DFT results

PBE+D3 run on MgZnSi2N4 (space group P21) finished: electron effective mass = 0.36 m0